First-principles data

When a 5-atom Mo cluster on bare α-Al2O3(0001) (lowest heaped or upright form) is calculated with r2SCAN+rVV10, the minimum Mo–Mo distance within the cluster is 2.28 Å, the shortest interatomic distance to O in the surface is 2.09 Å, the Bader net charge on the supported cluster (positive = electron-deficient) is 0.40 e, the sum of the Hirshfeld spin moments of the cluster atoms is 2.0 Bohr magnetons and the cluster adhesion energy referenced to the unrelaxed gas-phase cluster in its supported shape (positive means bound) is 7.24 eV. We ran r2SCAN+rVV10 on Mg-Si codoped zincblende AlN with 4.17% and 4.17% of the cations replaced, respectively (fully relaxed, single Al₄₄Mg₂Si₂N₄₈ SQS) and found that its volume per cation site is 20.85 Å³. We ran r2SCAN+rVV10 on isopropanol adsorbed on a-Si₃N₄ with 4.3 NH₂/nm² and 4.3 NH/nm² (lateral cell area: 1.16 nm²) (remark: not checked against measurements; one patch of a glass that a learned potential made; the slab has a lower form) and found that its adsorption energy of the intact molecule, negative when bound is -0.91 eV. When gaseous Pt(O2CH) (name: (formato)platinum) is calculated with B2GP-PLYP-D3(BJ)//ωB97X-D3(BJ) (remark: not checked against measurements), the ionization energy (adiabatic) is 8.53 eV, the vertical electron affinity is 1.67 eV, the AEA (anion rearranges) is 2.44 eV and the vertical detachment energy of the rearranged negative ion is 2.89 eV. When an ordered monolayer of the phosphonic acid C11H25O4P (R-PO(OH)2 → RPO3H* + ½ H2, R = 11-hydroxyundecyl) on pristine (0001) facet of Co (areal density 3.17 nm⁻², 1-molecule supercell) is calculated with r2SCAN+rVV10 on rev-vdW-DF2 geometries (remark: not checked against measurements; uncertain by about 0.2 μB), the adsorption-induced change in the spin magnetic moment of the ferromagnetic slab is 0.4 μB per molecule. We ran rev-vdW-DF2 on the reaction Mo(NH)F2* + H* → Mo(NH)F* + HF* on Mo/N-terminated β-Mo2N(001) and found that its d(Mo–F) at the transition state for the bond being cleaved is 3.45 Å, its r(F···H) of the newly forming bond in the transition structure is 1.16 Å, its rigid-slab imaginary frequency at the first-order saddle point, given as a positive number is 671 1/cm, its Bader charge on the adsorbate in the transition state (net) is -1.09 e and its zero-point energy correction to the forward activation energy is -0.07 eV. When the reaction Al(hfac)* + 2 F* → Al vacancy + AlF2(hfac)(g) at a top Al atom (originally bonded to 5 F) on α-AlF₃(011̄2) at its fivefold-coordinated site (lateral cell area of 1.92 nm²) is calculated with RPBE//r2SCAN+rVV10 (remark: not checked against measurements), the energy to desorb the etch product is 2.17 eV. We ran r²SCAN on the jump of one solute Sb atom into a neighboring Mo vacancy in Mo (Im-3m) (2.73 Å jump with fractional vector 0.5, 0.5, 0.5) (remark: not checked against measurements) and found that its saddle-point energy relative to the initial state is 0.66 eV. We ran HSE06 on r2SCAN geometries on an O atom (bonded to 3 In and 1 Ga at 2.07 to 2.20 Å) in amorphous In-Ga-Zn oxide (In:Ga:Zn = 2:1:1) (defect-free, quenched sample 6) (remark: such values missed their lab check; a learned potential made the glass) and found that its ¹⁷O C_Q is 3.44 MHz. We ran rev-vdW-DF2 on the bond scission of adsorbed HCOO that gives CO₂* and H* on ruthenium (101̄5) and found that its d(C–H) at the transition state for the bond being cleaved is 1.54 Å, its rigid-slab imaginary frequency at the first-order saddle point, given as a positive number is 673 1/cm, its Bader charge on the adsorbate in the transition state (net) is -0.86 e and its zero-point energy correction to the forward activation energy is -0.18 eV. When cyclo[CH(SiH₃)CHCHCHCH] adsorbate on the Si-terminated (111) surface of CoSi₂ is calculated with r2SCAN+rVV10//rev-vdW-DF2 (remark: the same calculation in rev-vdW-DF2 missed its lab check on binding energies), the adsorption free energy in the harmonic approximation at 200 °C and 10 Pa is 0.44 eV, the adsorption free energy in the harmonic approximation at 300 °C and 10 Pa is 0.72 eV and the adsorption free energy in the harmonic approximation at 400 °C and 10 Pa is 1.00 eV. When a tin dopant on a magnesium site in rock-salt MgO (neutral point defects, number density 1·10²⁰ cm⁻³) is calculated with PBEsol (partly with r2SCAN force constants) + T-matrix and Boltzmann transport (remark: the same calculation in r2SCAN missed its lab check), the reduction in lattice thermal conductivity at 300 K is 33 % and the excess thermal resistivity at 300 K is 9.0 m K/kW. When anatase TiO2 ((101) film at -1% biaxial strain, space group C2/m, the ideal anatase cell's axes) is calculated with PBEsol on r2SCAN+rVV10 geometries (remark: not checked against measurements), the mean Born effective charge Z*aa of Ti is 6.45 e, the average Z*bb(Ti) is 6.68 e, the mean cc component of the Born effective charge tensor of Ti is 5.71 e, the mean Born effective charge Z*aa of O is -3.23 e, the average Z*bb(O) is -3.34 e and the mean cc component of the Born effective charge tensor of O is -2.85 e. We ran optB88-vdW//rev-vdW-DF2 on NO adlayer/ε-TaN(101̄1) (N-terminated) (simulation cell of 1.12 nm² in the surface plane) (remark: not checked against measurements; the surface itself rearranges; at best metastable in rev-vdW-DF2) and found that its integral adsorption energy per adsorbate at 6.3 nm⁻² (negative if bound) is -3.02 eV. When AsH3 adsorbed on bare β-Ga2O3(010) (coverage 0.73 per nm², intact) is calculated with r2SCAN+rVV10 (remark: not checked against measurements; the surface is metastable, as it has a lower form; at best metastable, as a reacted form is lower in r2SCAN+rVV10), the Ead (negative values indicate attraction to the surface) is -1.05 eV. When an O atom (bonded to 1 In, 2 Ga and 1 Zn; to 2 In and 1 Ga without the defect; 2.57 Å from the defect) at an O vacancy holding one H (charge -1; as H on metal; the missing O was bonded to 2 In and 1 Ga; nearest metals Zn at 1.5 Å, In at 1.9 Å, Zn at 2.1 Å, Zn at 2.6 Å and Ga at 3.0 Å) in InGaZnO₄ (amorphous, quench rate = 270 K/ps) is calculated with LAK on r2SCAN geometries (remark: such values missed their lab check; a learned potential made the glass; metals trap two of the electrons, and in HSE06 such forms are almost never as stable as charge +1; includes a lasting rearrangement of the glass), the ¹⁷O C_Q is -1.65 MHz.